Simulation summary

At the HSE06 level, a Co_i center in silicon (charge 0, spin 1/2, about D3d symmetry, nucleus: Si with 4 Si at 2.36 to 2.37 Å, 3.52 Å from the atom with the most spin, mean of 2 alike) (remark: not HSE06's ground state; the isotropic part lacks core polarization) shows a principal ²⁹Si hyperfine value (smallest in size) of -8.39 MHz, a principal ²⁹Si hyperfine value (middle in size) of -8.39 MHz and a principal ²⁹Si hyperfine value (largest in size) of -9.61 MHz.
At the HSE06 level, the B_C-Sc_Si associate in 4H-silicon carbide in P6_3mc (4H polytype, charge -1, spin 1/2, on the hexagonal site of C and the quasi-cubic site of Si, about Cs symmetry, nucleus: Si with 3 C at 1.88 to 1.89 Å and 1 B at 1.90 Å, 1.9 Å from the atom with the most spin, mean of 2 alike) (remark: the isotropic part lacks core polarization) shows a principal ²⁹Si hyperfine value (smallest in size) of 27.4 MHz, a principal ²⁹Si hyperfine value (middle in size) of 28.8 MHz and a principal ²⁹Si hyperfine value (largest in size) of 31.1 MHz.